First-principles data

| Formula | Space group | System | Theory | Remark | Result |
|---|---|---|---|---|---|
| wurtzite gallium mononitride | No. 186 | N self-interstitial next to Al on the Ga site, charge +2, spin 1/2, about C1 symmetry, nucleus: N with 1 N at 1.18 Å and 1 Al at 1.91 Å, part of the defect and with the most spin | r2SCAN on HSE06 geometries | in a test radical the isotropic part was over 25% off the all-electron value | ¹⁴N isotropic hyperfine coupling constant 28.5 MHz; ¹⁴N anisotropic hyperfine constant b (A∥ = a + 2b) 29.7 MHz |
| β-trisilicon tetranitride | - | vacancy on the N sublattice, charge 0, spin 1/2, on the N site with 3 Si at a mean 1.73 Å, about Cs symmetry, nucleus: N with 3 Si at 1.73 Å, 1.73 Å from the atom with the most spin | DD-PBE0 on HSE06 geometries | - | ¹⁴N isotropic hyperfine coupling constant 29.1 MHz; ¹⁴N anisotropic hyperfine constant b (A∥ = a + 2b) 3.58 MHz; quadrupolar coupling constant CQ for nitrogen-14 -2.19 MHz; atomic spin population (Voronoi partitioning) 0.073 electrons |
| Si2N2O | Cmc21 | N on O's site next to interstitial H, charge +1, spin 1/2, about Cs symmetry, nucleus: N with 1 H at 1.03 Å and 2 Si at 1.78 Å, part of the defect and with the most spin | PBEsol on HSE06 geometries | - | ¹⁴N isotropic hyperfine coupling constant 9.53 MHz; ¹⁴N anisotropic hyperfine constant b (A∥ = a + 2b) 20.0 MHz; quadrupolar coupling constant CQ for nitrogen-14 -0.99 MHz; atomic spin population (Voronoi partitioning) 0.381 electrons |
| wurtzite aluminium nitride | No. 186 | H interstitial next to a vacancy on the Al sublattice, charge 0, spin 1, about Cs symmetry, nucleus: N with 3 Al at 1.87 to 1.89 Å, with the most spin, mean of 2 alike | hybrid DFT (HSE06) | - | ¹⁴N isotropic hyperfine coupling constant 14.1 MHz; ¹⁴N anisotropic hyperfine constant b (A∥ = a + 2b) 17.4 MHz; quadrupolar coupling constant CQ for nitrogen-14 5.19 MHz; η_EFG 0.03; atomic spin population (Voronoi partitioning) 0.763 electrons; atomic s spin population ρs (PAW sphere) 0.020 electrons |
| rutile tin(IV) oxide | No. 136 | N on the O site, charge +1, spin 1, about Cs symmetry, nucleus: N with 3 Sn at 2.14 to 2.43 Å, part of the defect and with the most spin | PBEsol on HSE06 geometries | this charge is never the stable one | ¹⁴N isotropic hyperfine coupling constant 16.0 MHz; ¹⁴N anisotropic hyperfine constant b (A∥ = a + 2b) -16.9 MHz; quadrupolar coupling constant CQ for nitrogen-14 -3.94 MHz; atomic spin population (Voronoi partitioning) 1.456 electrons |
| boron nitride | No. 216 | nitrogen–boron divacancy, charge +1, spin 1/2, about Cs symmetry, nucleus: N with 4 B at 1.56 to 1.59 Å, 2.45 Å from the atom with the most spin | DD-PBE0 on HSE06 geometries | - | ¹⁴N isotropic hyperfine coupling constant 6.96 MHz; ¹⁴N anisotropic hyperfine constant b (A∥ = a + 2b) 2.36 MHz; quadrupolar coupling constant CQ for nitrogen-14 0.12 MHz; atomic spin population (Voronoi partitioning) 0.037 electrons |